DFT results

compound, symmetry, case, method, remark, energy of formation [eV]
MgSc2Pd3, P4/mmm, "neutral Pd vacancy (next to 6 Pd and 8 Sc), 24-atom cell, from the pure elements", r²SCAN, -, 2.22
NbTi₅C₂N₄, P3m1, "neutral titanium-site vacancy (V_Ti) (site 5 of 5), 48-atom cell, chemical potentials of the pure elements", PBEsol, -, 6.41
RbLi2SbSe4, I-42m, "neutral Sb vacancy, 64-atom cell, from the pure elements", AM05, doubtful: it includes the strain energy of another functional's geometry, 2.24
CaLa₂In₉ intermetallic, P4/mmm, "neutral lanthanum-site vacancy (V_La), 24-atom cell, chemical potentials of the pure elements", AM05, doubtful: it includes the strain energy of another functional's geometry, 3.04
YTi₂Rh₂ intermetallic, I4/mmm, "neutral titanium on the rhodium site (Ti_Rh), 25-atom cell, chemical potentials of the pure elements", BLYP, doubtful: it includes the strain energy of another functional's geometry, 2.80
CaAuZn₃ intermetallic, C2/c, "neutral calcium-site vacancy (V_Ca), 30-atom cell, chemical potentials of the pure elements", r2SCAN+SOC, doubtful: it includes the strain energy of another functional's geometry, 2.86
scandium bismuth oxide (Sc₆BiO₁₂), R3̄, "neutral bismuth self-interstitial (Biᵢ), 38-atom cell, chemical potentials of the pure elements", r²SCAN, doubtful, 0.43
Au₂CuZn₄ intermetallic, R3̄m, "neutral copper-site vacancy (V_Cu), 28-atom cell, chemical potentials of the pure elements", PET-MAD-S 1.6 (machine-learned potential), -, 0.33
TiSi₂C₃, P3m1, "neutral silicon on the carbon site (Si_C) (next to 4 Si), 54-atom cell, chemical potentials of the pure elements", PBEsol, -, 2.41
potassium palladium oxide (K₂PdO₂), Cmc2₁, "neutral oxygen-site vacancy (V_O) (7-fold site), 30-atom cell, chemical potentials of the pure elements", HSE06, doubtful: it includes the strain energy of another functional's geometry, 3.40
ZrS₂I₂, C2/m, "neutral iodine on the sulfur site (I_S) (site 1 of 2), 30-atom cell, chemical potentials of the pure elements", r2SCAN+D3(BJ), -, 0.88
NbZrCGe, P3̄m1, "neutral germanium on the niobium site (Ge_Nb), 32-atom cell, chemical potentials of the pure elements", PBEsol, -, 4.32
Mg₅Zn₄Al₄ intermetallic, P1̄, "neutral zinc on the magnesium site (Zn_Mg) (4-fold site), 26-atom cell, chemical potentials of the pure elements", HSE06, doubtful: it includes the strain energy of another functional's geometry, -0.12
Mg₃Y₃AgZn₂ intermetallic, P31m, "neutral yttrium-site vacancy (V_Y), 27-atom cell, chemical potentials of the pure elements", HSE06, doubtful: it includes the strain energy of another functional's geometry, 2.73
hafnium zirconium platinum selenide (HfZrPtSe₆), P3m1, "neutral platinum on the hafnium site (Pt_Hf), 36-atom cell, chemical potentials of the pure elements", optB88-vdW, doubtful: it includes the strain energy of another functional's geometry, 3.93
Sn₂GeS₃Se₃, P3m1, "neutral sulfur on the germanium site (S_Ge), 36-atom cell, chemical potentials of the pure elements", rVV10, -, 1.23